Simulation summary

crystal & symmetry & case & method & remark & result \\
\hline
TbBi2O4Br & P4/mmm & (102) surface, ending in O over O and Bi, from the bulk band edges & DFT-r2SCAN & 4f levels left out & electron affinity 4.17 eV \\
C14H16Ag2F6N6O8S2 & C2/m & (100) surface, ending in 2 H over 2 C and ON2, from the bulk band edges & r2SCAN+rVV10 & - & electron affinity 2.57 eV \\
theta-Al2O3 & - & hydrogen in an interstitial position next to a nitrogen atom occupying an oxygen lattice site (H(i)–N(O)) & DFT-HSE06 & - & binding energy (positive if they attract) (N_O(+1) + H_i(+1) → N_O–H_i(+2)) -0.30 eV; binding energy (positive if they attract) (N_O(-1) + H_i(+1) → N_O–H_i(0)) 2.14 eV; binding energy (positive if they attract) (N_O(-1) + H_i(-1) → N_O–H_i(-2)) -0.78 eV \\
(0 1 0)-oriented WMoO6 surface & Amm2 & a half layer of O termination above WMoO2 & DFT-r2SCAN & - & surface energy 0.63 J/m² \\
Ta2W2O11 & R-3m & neutral tungsten vacancy defect (Vac(W)), μ_W at the W-rich limit & r2SCAN+rVV10 & - & formation energy 12.60 eV \\
HfZrO4 & Pc & yttrium atom occupying a hafnium lattice site next to a lanthanum atom occupying a zirconium lattice site (Y(Hf)–La(Zr)), alloy in an ordered configuration & DFT-r2SCAN & the host may rearrange around La_Zr–Y_Hf(+2); the host may rearrange around La_Zr–Y_Hf(+1) & transition level above valence band (+2/+1) -0.13 eV \\
NaCl-type BaSe & - & selenium vacancy defect (Vac(Se)) & r2SCAN+rVV10 with HSE06 band edges & further charges may be stable & transition level above valence band (+2/+1) 1.44 eV; transition level below conduction band (+2/+1) 1.37 eV; transition level above valence band (+1/0) 2.71 eV; transition level below conduction band (+1/0) 0.10 eV \\
Cu3Ga3Te4Se2 & C2 & copper antisite on the gallium site (Cu(Ga)), 4c position, (x, y, z) = (0.21, 0.99, 0.47) & r2SCAN+rVV10 with HSE06 band edges & - & transition level above valence band (0/-1) 0.07 eV; transition level below conduction band (0/-1) 1.24 eV; transition level above valence band (-1/-2) 0.31 eV; transition level below conduction band (-1/-2) 1.00 eV \\
(1 0 0)-oriented ZnMn2F6 surface & P42/mnm & 3 F termination above ZnMn2 & r2SCAN+U & - & outer atoms move out from slab middle (F) 0.03 Å \\
monoclinic ZrO2 & - & strontium atom occupying a zirconium lattice site next to a carbon atom occupying an oxygen lattice site (Sr(Zr)–C(O)) & PBE0 & - & transition level above valence band (+2/0) 3.64 eV; transition level above valence band (0/-1) 3.66 eV; transition level above valence band (-1/-2) 3.95 eV; transition level above valence band (-2/-4) 4.27 eV \\
Mg2B24C & P-4n2 & (110) surface, ending in B over Mg and, on the other side, ending in 2 B over 2 B and 2 B & DFT-r2SCAN & - & mean surface energy 3.09 J/m²; filled surface states above valence top 0.73 eV; empty surface states below conduction bottom 1.38 eV; mean tensile surface stress averaged over directions 0.2 N/m \\
CaGa2Se4 & I422 & calcium antisite on the gallium site (Ca(Ga)), growth conditions most conducive to defect formation & r2SCAN+rVV10 with HSE06 band edges & further charges may be stable & formation energy with Fermi level at valence band top (charge +3) 0.95 eV; formation energy with Fermi level at valence band top (charge +1) 1.37 eV; formation energy with Fermi level at valence band top (charge 0) 1.61 eV; formation energy with Fermi level at valence band top (charge -1) 2.86 eV \\
monoclinic HfO2 & P21/c & Si on Hf's site next to Zr on Hf's site & DFT-HSE06 & - & binding energy (positive if they attract) (Si_Hf(+1) + Zr_Hf(0) → Si_Hf–Zr_Hf(+1)) 0.03 eV; binding energy (positive if they attract) (Si_Hf(0) + Zr_Hf(0) → Si_Hf–Zr_Hf(0)) 0.02 eV; binding energy (positive if they attract) (Si_Hf(-1) + Zr_Hf(0) → Si_Hf–Zr_Hf(-1)) 0.01 eV \\
Mg3ZnSe4 & P-43m & selenium antisite on the zinc site (Se(Zn)) & r2SCAN+rVV10 with HSE06 band edges & - & transition level above valence band (+2/+1) 0.39 eV; transition level below conduction band (+2/+1) 2.86 eV; transition level above valence band (+1/0) 0.87 eV; transition level below conduction band (+1/0) 2.38 eV; transition level above valence band (0/-1) 2.21 eV; transition level below conduction band (0/-1) 1.04 eV \\
(1 1 0)-oriented BaMgF4 surface & Cmcm & F termination above Ba & DFT-r2SCAN & - & surface energy 0.66 J/m² \\
Mo0.111W0.889Se2 & P63/mmc & random alloy & r2SCAN+rVV10 & - & volume 20.7 Å³ per atom \\